First-principles data

CaAlSiO4(OH) (space group P212121) by r2SCAN shifted to the HSE06 gap → refractive index n (λ → ∞) 1.70, ion-clamped dielectric constant 2.88, n at 589 nm 1.71, birefringence Δn at long wavelengths 0.014, double refraction for 589 nm light 0.014, Abbe number 79
TiNbGe (space group P-62m, No. 189) by r²SCAN → CIELAB lightness L* 82, CIELAB red-green coordinate a* -2, b* (CIELAB color) 18, C*ab 18